Task: estimate the r2SCAN result for La$_4$As$_2$SSe$_2$ (C2/m, monoclinic) (+2% [010] uniaxial strain).
Answer: longest S–X distance (X = first-shell neighbor) 2.864 Å and avg. transverse strain ε$_T$ -0.299 %

Q: What does HSE06+D3 give for PSF3 (Pmn21) (at 2 GPa)?
A: The longest S–X distance (X = first-shell neighbor) is 1.856 Å and the volumetric change is -16.12 %.